ordered Sc<sub>0.125</sub>Al<sub>0.875</sub>N (Cm), Be<sub>Sc</sub> defect, alloy with an ordered atomic arrangement
functional: DD-RSH-CAM
remark: this charge state isn't settled
closest beryllium–nitrogen distance, charge state +1: 1.65 Å
Be dopant offset from the lattice site at q = +1: 0.48 Å